Within rev-vdW-DF2, the band of the bend of OH bonded to Si (mixed with the symmetric Si-O stretch of OH bonded to Si; the 3rd highest in wavenumber of 3 such; one mode per cell) at the reacting site after the step Si-O-H* + HfCl4 → Si-O-HfCl3* + HCl (earlier: SiCl4 binds at O-H and loses Cl as HCl, then H2O replaces the grafted group's Cl with OH, releasing HCl (three times)) on hydroxylated α-cristobalite SiO2(101) (single silanols, 4.9 OH/nm²) (1.6 nm² cell) (remark: such values missed their lab check in r2SCAN+rVV10; the product may have lower forms) is found to have a wave number (harmonic) of 791 1/cm.